Simulation summary

compound; system; functional; remark; zero-point correction to the reaction energy (to the separated products) [eV]
F-covered Si(110) with one adatom bound to each topmost Si; "etch step (*Si)SiF3 + *Si-F → *Si-*Si + SiF4(g) (SiF4 leaving, with a neighbour's F; once the site has reacted with 2 F2), 1.25 nm² slab model"; r²SCAN+rVV10; may include the relief of strain in an etched pit; -0.05